DFT results

Calculations on hexagonal W$_{2}$N (ditungsten nitride) (space group P6$_{3}$/mmc) with HSE yield a calculated VBM–CBM gap of 0.00 eV.

With r2SCAN+rVV10, we obtain for Cu2Al2TeSe3 (space group C2) a calculated VBM–CBM gap of 1.38 eV.